Computed values

With PET-OMat-S (machine-learned potential), we obtain for Al1 Au1 Mn2 (Pmmm, No. 47) a V/N of 14.8 Å³/atom.